Relaxed structures from a DFT study of the P vacancy at the P core of the 90° Shockley partial in InP (F-43m)

They can include metastable forms and reference structures, such as a clean host or a free molecule. Learned potentials proposed many of the starting structures, and made any amorphous part.

The defect in the dipole's cell (In288P287, charge +2, net moment 1 μB), relaxed in r2SCAN:
575
Lattice="20.4103 -20.5032 0.021 22.9027 20.5032 -0.0398 0 0 16.707" pbc="T T T"
P 25.868 -10.657 0.003
In 28.268 -9.828 0.005
P 21.146 -7.266 0.009
P 28.294 -7.275 0.026
In 8.956 -6.383 0.008
In 23.554 -6.397 0.012
P 8.86 -3.824 0.012
P 23.716 -3.838 0.012
In 18.944 -2.992 0.005
In 26.12 -2.952 0.006
P 19.366 -0.457 -0.005
P 3.559 -0.437 0.021
P 22.069 2.985 0.004
P 29.337 2.977 0.009
P 15.005 3.1 -0.001
In 17.385 3.891 0.01
In 24.483 3.864 0.009
P 31.876 6.342 0.022
P 17.447 6.433 0.011
P 24.599 6.419 0.002
In 34.298 7.24 -0.025
In 12.658 7.252 -0.013
In 19.837 7.277 0.003
In 27.014 7.274 0.01
P 12.646 9.793 -0.008
P 19.847 9.829 0
P 27.053 9.833 -0.01
In 15.047 10.601 0.032
In 22.241 10.693 -0.013
In 29.474 10.682 -0.005
P 29.443 13.245 -0.028
In 17.395 14.03 -0.024
In 30.692 -6.475 0.052
P 30.767 -3.918 0.089
In 8.17 0.436 0.069
In 31.806 3.761 0.092
P 15.019 13.153 0.088
In 14.553 0.587 0.208
In 33.134 -3.13 0.331
P 33.823 -0.669 0.943
In 12.068 0.597 1.485
P 35.925 -0.633 1.704
P 12.766 -3.728 1.935
P 17.609 -17.512 2.045
In 12.681 -6.309 2.027
In 40.798 0.441 1.953
In 25.357 0.454 2.049
P 11.428 3.036 2.028
In 35.518 3.713 2.043
In 6.739 3.904 2.043
P 35.501 6.309 2.048
In 9.056 7.284 2.044
P 20.83 16.647 2.014
In 23.218 17.516 2.017
P 22.812 20.06 1.988
In 20.024 -16.653 2.065
P 19.905 -14.101 2.077
P 27.075 -14.057 2.07
In 15.025 -13.271 2.081
In 22.312 -13.245 2.084
P 15.037 -10.692 2.083
P 22.282 -10.689 2.089
P 29.444 -10.68 2.089
In 31.858 -9.92 2.103
In 10.217 -9.77 2.102
In 17.465 -9.828 2.089
In 24.679 -9.825 2.096
P 31.848 -7.384 2.114
P 17.522 -7.261 2.099
P 24.717 -7.271 2.101
P 10.237 -7.183 2.094
In 19.95 -6.408 2.098
In 27.112 -6.422 2.108
P 27.211 -3.866 2.108
P 5.223 -3.818 2.089
P 20.108 -3.848 2.108
In 36.511 -3.135 2.067
In 22.533 -2.971 2.096
In 29.596 -3.031 2.146
In 7.646 -2.925 2.134
In 15.296 -2.935 2.065
P 29.978 -0.492 2.084
P 15.912 -0.446 2.127
P 22.927 -0.428 2.091
In 4.766 0.432 2.117
In 18.291 0.415 2.119
P 4.383 2.976 2.059
P 18.512 2.97 2.095
P 25.689 2.999 2.096
In 20.902 3.848 2.101
In 28.135 3.841 2.112
In 13.791 3.941 2.062
P 21.008 6.405 2.093
P 28.234 6.404 2.095
P 13.843 6.473 2.091
In 16.253 7.247 2.1
In 30.67 7.236 2.115
In 23.406 7.279 2.092
P 16.255 9.792 2.111
P 23.439 9.838 2.078
P 30.707 9.818 2.082
In 18.642 10.658 2.086
In 25.847 10.701 2.077
P 18.589 13.213 2.071
P 25.813 13.262 2.057
In 20.974 14.089 2.054
In 28.229 14.124 2.062
In 34.23 -6.577 2.221
P 33.006 2.868 2.221
P 7.216 -0.387 2.254
P 34.189 -4.043 2.404
In 32.277 0.42 2.675
P 12.331 -0.428 3.862
In 37.106 0.433 3.923
P 39.574 -0.439 4.009
P 13.868 -7.186 4.149
In 11.648 -2.893 4.09
P 3.51 -0.452 4.147
In 1.103 0.432 4.108
In 28.8 0.433 4.122
P 14.926 2.967 4.131
P 36.846 2.97 4.102
P 7.871 3.103 4.141
In 39.289 3.84 4.094
In 10.26 3.941 4.122
P 10.253 6.48 4.128
In 34.309 7.239 4.142
P 22.176 13.233 4.142
P 29.511 13.317 4.144
In 24.577 14.094 4.14
P 24.432 16.65 4.111
In 19.649 17.525 4.098
P 21.215 -17.522 4.154
In 23.613 -16.661 4.17
P 16.276 -14.106 4.16
P 23.498 -14.11 4.173
In 25.89 -13.252 4.176
In 18.698 -13.248 4.166
P 11.425 -10.681 4.181
P 18.677 -10.69 4.173
P 25.849 -10.702 4.182
In 28.243 -9.877 4.181
In 13.839 -9.77 4.163
In 21.09 -9.834 4.178
P 21.14 -7.276 4.184
P 28.244 -7.336 4.192
In 30.654 -6.61 4.2
In 16.32 -6.37 4.185
In 23.543 -6.407 4.187
In 9.034 -6.242 4.183
P 30.635 -4.086 4.191
P 23.68 -3.851 4.192
P 37.716 -3.908 4.158
P 16.442 -3.806 4.199
P 9.069 -3.634 4.19
In 3.933 -2.993 4.163
In 18.912 -2.973 4.194
In 26.076 -2.984 4.192
P 26.421 -0.437 4.187
In 14.729 0.396 4.209
In 21.787 0.434 4.214
P 22.083 2.985 4.19
P 29.345 2.951 4.212
In 17.319 3.815 4.175
In 24.493 3.864 4.185
P 17.417 6.371 4.183
P 24.612 6.424 4.179
P 31.877 6.355 4.227
In 19.808 7.242 4.179
In 12.654 7.276 4.181
In 27.027 7.292 4.176
P 12.645 9.813 4.186
P 19.833 9.799 4.169
P 27.078 9.858 4.163
In 15.059 10.583 4.207
In 22.226 10.675 4.164
In 29.501 10.736 4.158
P 15.048 13.12 4.246
In 17.405 14.037 4.166
P 19.361 -0.441 4.258
In 31.837 3.78 4.303
In 8.349 0.586 4.373
In 32.924 -3.148 4.456
P 32.235 -0.663 5.121
In 10.838 0.587 5.638
P 30.185 -0.63 6.014
P 36.172 -0.503 6.071
In 40.823 0.437 6.108
P 17.599 -17.517 6.228
In 20.018 -16.66 6.246
P 15.058 -10.652 6.249
P 5.195 -3.846 6.244
In 29.572 -3.121 6.246
In 36.531 -3.053 6.228
In 7.607 -2.927 6.249
P 4.37 2.98 6.244
P 11.43 3.031 6.178
In 6.741 3.887 6.249
In 13.82 3.851 6.231
In 35.647 3.855 6.234
P 35.564 6.41 6.229
In 9.057 7.277 6.224
In 25.842 10.686 6.249
P 18.605 13.19 6.241
P 25.799 13.246 6.231
In 20.982 14.088 6.228
In 28.214 14.103 6.225
P 20.845 16.648 6.188
In 23.23 17.521 6.2
P 22.846 20.07 6.166
P 19.901 -14.105 6.259
P 27.075 -14.068 6.276
In 22.309 -13.251 6.264
In 15.081 -13.217 6.251
P 22.277 -10.694 6.27
P 29.447 -10.681 6.27
In 31.854 -9.893 6.296
In 10.222 -9.765 6.266
In 17.486 -9.813 6.261
In 24.674 -9.833 6.269
P 31.85 -7.351 6.305
P 17.536 -7.254 6.261
P 24.708 -7.279 6.278
P 10.238 -7.18 6.267
In 34.247 -6.568 6.334
In 27.107 -6.452 6.28
In 19.961 -6.405 6.273
In 12.679 -6.302 6.261
P 27.188 -3.897 6.288
P 20.114 -3.849 6.278
P 12.75 -3.717 6.272
In 22.536 -2.977 6.288
In 15.261 -2.92 6.311
P 6.969 -0.44 6.293
P 22.95 -0.437 6.307
In 4.599 0.423 6.271
In 18.137 0.423 6.34
In 25.351 0.468 6.303
P 18.487 2.968 6.273
P 25.685 3.009 6.285
In 20.89 3.835 6.273
In 28.12 3.864 6.267
P 13.834 6.406 6.252
P 21.001 6.397 6.269
P 28.229 6.422 6.271
In 16.237 7.215 6.271
In 23.401 7.268 6.265
In 30.653 7.286 6.279
P 16.258 9.76 6.283
P 23.432 9.829 6.255
P 30.701 9.853 6.255
In 18.643 10.637 6.258
P 34.226 -4.022 6.417
P 15.67 -0.383 6.434
P 33.229 2.942 6.392
In 33.895 0.466 6.687
P 10.558 -0.444 8.01
In 37.389 0.409 8.118
P 39.763 -0.457 8.248
P 21.21 -17.522 8.342
In 23.608 -16.658 8.35
P 16.285 -14.088 8.344
In 13.852 -9.791 8.344
P 13.903 -7.22 8.329
P 37.728 -3.941 8.294
In 3.957 -2.984 8.34
In 11.273 -2.909 8.256
P 26.658 -0.432 8.315
In 1.083 0.427 8.341
In 29.115 0.445 8.262
P 36.894 2.936 8.294
P 7.931 2.98 8.31
P 29.398 2.985 8.334
P 15.002 3.099 8.343
In 10.285 3.907 8.263
In 39.308 3.859 8.294
P 10.249 6.449 8.306
In 12.652 7.249 8.333
In 34.322 7.265 8.321
P 27.052 9.829 8.344
In 22.237 10.694 8.342
In 29.47 10.687 8.348
P 29.44 13.249 8.323
P 22.182 13.252 8.327
In 17.416 14.011 8.327
In 24.586 14.106 8.32
P 24.447 16.663 8.298
In 19.669 17.492 8.284
P 23.507 -14.101 8.355
In 18.706 -13.234 8.35
In 25.891 -13.208 8.352
P 11.426 -10.66 8.361
P 18.681 -10.674 8.355
P 25.871 -10.658 8.359
In 21.096 -9.821 8.359
In 28.272 -9.824 8.355
P 21.147 -7.261 8.366
P 28.302 -7.268 8.37
In 30.703 -6.461 8.381
In 8.953 -6.374 8.355
In 16.347 -6.394 8.357
In 23.554 -6.397 8.369
P 30.782 -3.887 8.358
P 8.853 -3.817 8.351
P 16.499 -3.84 8.361
P 23.712 -3.835 8.378
In 18.95 -2.987 8.379
In 26.118 -2.965 8.379
P 19.374 -0.452 8.391
P 3.513 -0.446 8.398
In 8.174 0.408 8.35
In 21.794 0.435 8.395
P 22.07 2.986 8.37
In 31.858 3.848 8.389
In 17.38 3.89 8.362
In 24.483 3.862 8.372
P 17.444 6.432 8.366
P 24.598 6.418 8.361
P 31.885 6.404 8.366
In 19.833 7.278 8.356
In 27.015 7.269 8.362
P 12.645 9.792 8.354
P 19.843 9.83 8.355
In 15.058 10.57 8.366
P 15.046 13.114 8.379
In 33.186 -3.165 8.544
In 14.554 0.588 8.559
P 34.018 -0.711 9.071
In 12.037 0.621 9.77
P 36.023 -0.629 10.041
P 12.75 -3.707 10.291
P 17.615 -17.507 10.425
In 20.03 -16.647 10.434
P 19.91 -14.094 10.439
P 27.085 -14.067 10.429
In 15.044 -13.253 10.435
In 22.316 -13.236 10.441
P 15.046 -10.678 10.438
P 22.292 -10.68 10.445
P 29.445 -10.675 10.443
In 17.476 -9.819 10.446
In 24.69 -9.813 10.449
P 10.237 -7.18 10.442
In 12.677 -6.294 10.384
P 5.215 -3.821 10.441
In 36.606 -3.13 10.402
In 29.672 -3.028 10.437
In 15.285 -2.942 10.425
In 40.812 0.447 10.389
In 32.348 0.614 10.351
P 4.394 2.979 10.415
P 25.713 2.994 10.448
P 11.43 3.055 10.35
In 28.154 3.824 10.449
In 35.609 3.75 10.382
In 6.759 3.889 10.368
In 13.794 3.953 10.399
P 35.519 6.334 10.4
P 21.002 6.409 10.448
P 28.244 6.391 10.443
P 13.843 6.482 10.441
In 9.063 7.285 10.388
In 23.401 7.281 10.447
P 23.435 9.84 10.433
P 30.707 9.828 10.436
In 18.64 10.657 10.444
In 25.845 10.699 10.43
P 18.588 13.213 10.437
P 25.809 13.26 10.412
In 20.975 14.088 10.419
In 28.225 14.12 10.415
P 20.832 16.646 10.395
In 23.221 17.514 10.388
P 22.816 20.059 10.393
In 31.851 -9.896 10.457
In 10.22 -9.766 10.455
P 17.535 -7.253 10.458
P 24.737 -7.256 10.454
P 31.843 -7.346 10.472
In 34.271 -6.675 10.509
In 19.965 -6.4 10.46
In 27.131 -6.401 10.451
P 20.136 -3.84 10.474
P 27.269 -3.837 10.468
In 22.566 -2.961 10.476
In 7.642 -2.946 10.474
P 30.095 -0.462 10.478
P 15.865 -0.444 10.508
P 23.024 -0.424 10.468
In 4.752 0.433 10.459
In 18.256 0.42 10.496
In 25.493 0.441 10.457
P 18.5 2.974 10.454
In 20.893 3.852 10.459
In 16.253 7.253 10.454
In 30.669 7.251 10.474
P 16.252 9.798 10.469
P 34.292 -4.123 10.582
P 7.22 -0.4 10.562
P 33.052 2.998 10.555
P 12.181 -0.394 12.211
In 11.615 -2.901 12.446
P 39.49 -0.442 12.401
In 36.982 0.401 12.37
In 10.304 3.958 12.446
P 21.23 -17.516 12.518
In 23.627 -16.649 12.523
P 16.268 -14.111 12.52
P 23.508 -14.097 12.529
In 18.693 -13.247 12.525
In 25.9 -13.239 12.527
P 11.426 -10.681 12.535
P 18.684 -10.687 12.529
P 25.863 -10.684 12.536
In 28.257 -9.852 12.536
In 13.84 -9.769 12.518
In 21.099 -9.826 12.534
P 21.166 -7.266 12.54
P 28.254 -7.299 12.548
P 13.87 -7.183 12.501
In 16.324 -6.371 12.54
In 23.573 -6.388 12.547
In 9.03 -6.265 12.535
P 37.698 -3.904 12.542
P 9.056 -3.656 12.535
In 3.939 -2.996 12.521
In 18.917 -2.972 12.547
P 3.536 -0.451 12.515
In 1.121 0.436 12.494
P 14.905 2.979 12.483
P 22.086 2.986 12.536
P 36.83 2.952 12.48
P 7.912 3.123 12.497
In 17.309 3.822 12.531
In 39.277 3.833 12.466
In 24.501 3.862 12.535
P 17.408 6.38 12.542
P 24.614 6.422 12.527
P 10.259 6.491 12.48
In 19.803 7.245 12.535
In 34.316 7.239 12.502
In 12.66 7.291 12.529
In 27.03 7.284 12.524
P 12.643 9.829 12.536
P 19.829 9.803 12.529
P 27.079 9.852 12.512
In 22.224 10.676 12.521
In 29.5 10.728 12.518
P 22.176 13.235 12.505
P 29.506 13.309 12.498
In 17.396 14.037 12.529
In 24.577 14.094 12.498
P 24.436 16.651 12.478
In 19.635 17.532 12.473
In 30.65 -6.544 12.562
P 30.653 -3.963 12.578
P 16.446 -3.807 12.552
P 23.757 -3.83 12.554
In 26.169 -2.952 12.583
P 19.368 -0.439 12.606
P 26.658 -0.42 12.581
In 14.643 0.418 12.562
In 21.804 0.434 12.554
P 29.348 2.983 12.578
P 31.884 6.363 12.576
In 15.059 10.592 12.568
P 15.03 13.136 12.613
In 33.083 -3.653 12.689
In 29.118 0.438 12.692
In 8.26 0.615 12.67
In 31.795 3.796 12.674
In 10.969 0.623 14.174
P 35.764 -0.533 14.412
In 40.776 0.429 14.481
P 22.818 20.072 14.526
P 17.596 -17.519 14.59
In 20.016 -16.657 14.601
P 19.902 -14.1 14.613
P 27.085 -14.062 14.626
In 15.047 -13.248 14.607
In 22.311 -13.24 14.618
P 15.046 -10.676 14.6
P 22.292 -10.68 14.623
P 29.447 -10.676 14.624
In 31.85 -9.881 14.646
In 10.221 -9.775 14.623
In 17.476 -9.826 14.614
In 24.69 -9.804 14.622
P 17.538 -7.265 14.612
P 10.236 -7.187 14.623
P 24.75 -7.244 14.635
In 19.964 -6.409 14.622
In 12.677 -6.309 14.611
P 20.128 -3.854 14.62
P 5.209 -3.841 14.601
P 12.745 -3.718 14.614
In 7.633 -2.963 14.607
In 22.552 -2.976 14.627
In 36.487 -3.017 14.592
P 22.981 -0.437 14.63
In 4.658 0.438 14.609
In 25.396 0.454 14.624
P 4.393 2.988 14.593
P 18.481 2.969 14.621
P 25.685 3.005 14.63
P 11.422 3.086 14.551
In 20.888 3.837 14.618
In 35.57 3.784 14.597
In 6.761 3.896 14.621
In 13.843 3.868 14.598
In 28.111 3.878 14.649
P 13.833 6.419 14.604
P 21.001 6.398 14.619
P 28.229 6.43 14.624
P 35.526 6.357 14.589
In 16.237 7.233 14.633
In 9.066 7.282 14.583
In 23.403 7.268 14.614
In 30.662 7.266 14.65
P 23.436 9.828 14.606
P 30.704 9.838 14.611
In 18.64 10.643 14.617
In 25.846 10.685 14.601
P 18.595 13.197 14.605
P 25.807 13.246 14.583
In 20.974 14.094 14.588
In 28.222 14.103 14.582
P 20.83 16.655 14.559
In 23.219 17.525 14.561
P 31.834 -7.334 14.66
In 34.239 -6.583 14.733
In 27.151 -6.382 14.65
P 27.337 -3.819 14.661
In 15.258 -2.919 14.658
In 29.739 -2.921 14.718
P 30.56 -0.466 14.679
P 7.064 -0.445 14.66
In 18.11 0.425 14.669
P 33.123 2.866 14.73
P 16.249 9.782 14.653
P 15.632 -0.376 14.765
P 34.192 -4.008 14.863
In 33.323 0.334 15.219
P 10.541 -0.467 16.448
In 37.167 0.374 16.403
In 11.287 -2.946 16.618
P 39.605 -0.452 16.566
In 29.07 0.429 16.614
In 39.262 3.838 16.641
P 24.458 16.665 16.645
In 19.617 17.507 16.639
P 21.22 -17.523 16.685
In 23.614 -16.657 16.701
P 16.265 -14.106 16.696
P 23.507 -14.101 16.703
In 18.688 -13.245 16.702
In 25.888 -13.204 16.701
P 11.417 -10.68 16.715
P 18.674 -10.684 16.706
In 13.843 -9.808 16.695
In 21.089 -9.826 16.71
P 13.899 -7.236 16.675
In 16.342 -6.402 16.703
P 37.672 -3.922 16.663
P 16.494 -3.846 16.701
In 3.967 -2.981 16.697
P 26.6 -0.421 16.687
In 1.115 0.427 16.668
In 21.777 0.437 16.695
P 36.838 2.92 16.653
P 7.931 2.997 16.688
In 10.286 3.919 16.67
P 10.252 6.457 16.668
P 22.187 13.252 16.675
In 24.591 14.107 16.671
